Computed values

Compound & Space group & Case & Method & Remark & Result \\
\hline
ordered GaTe$_{0.25}$S$_{0.75}$ & Cm & I substitutional on S (I$_\text{S}$) (site 1 of 3), site fraction 1/12 & vdW-DF3-opt1 & doubtful: it includes the strain energy of another functional's geometry & substitutional energy 1.54 eV \\
(10$\bar{1}$0)-oriented Zr$_3$In surface & P6$_3$/mmc & 10.8 Å thick film & HSEsol & - & calculated band gap 0.00 eV \\
2H-SiC & P63mc & Br substituting for C, 1 in 36 & HSE06 & - & substitutional energy 9.13 eV \\
CaAuAgIn & F$\bar{4}$3m & - & PBEsol & without LO-TO splitting & highest phonon wavenumber at q = 0 (without LO–TO splitting) 205 cm^-1 \\
SrPt$_2$As$_2$ & P2$_1$/c & - & PET-OMAD-S (machine-learned potential) & - & average volume per atom 19.6 Å³/atom \\
(110)-oriented Rb$_3$RhH$_6$ surface & Fm$\bar{3}$m & 6.1 Å thick film & MS0 & - & electron affinity 1.00 eV \\
ordered ZrBr$_{0.5}$Cl$_{1.5}$I$_2$ & P1 & - & PET-OMat-S+D3(BJ) (machine-learned potential) & - & G$_{VRH}$ 5.69 GPa; VRH-averaged elastic modulus E 14.43 GPa; highest Γ-point phonon frequency of the simulation cell 371.6 cm^-1; energy of mixing ΔE$_{mix}$ (reference states: ZrBr$_2$I$_2$ and ZrCl$_2$I$_2$, both in space group C2/c) 0.888 meV/atom; VRH Poisson's ratio 0.268 \\
NbVF$_6$ & Fm$\bar{3}$m & - & PBEsol+DMFT & not the ground state & largest persistent d-electron local moment in the paramagnet 2.954 Bohr magnetons; max. d-shell μ$_{inst}$ 3.001 Bohr magnetons \\